DFT results

[HSE12] Sc3GeSe2 in Immm, ε_[100] = +1.5%, uniaxial: computed E_g = 0.00 eV